{"compound": "Pt at the coincidence interface of Mo(110) with bcc Ta(110)", "system": "most stable site, one solute atom per 0.63 nm², matched at 9:8 surface cells, rotated by 19.5°, Ta strained by 1.1% and 1.1%", "method": "DFT (r2SCAN)", "remark": "an idealized interface, with no sites tried inside the Ta; an atom of the conductor has entered the other material", "minimum Pt-Ta distance from the solute [Å]": 2.67, "minimum Pt-Mo distance from the solute [Å]": 2.73, "Bader charge of solute Pt [e]": -1.76, "platinum solute atomic volume from Voronoi analysis [Å^3]": 16.7}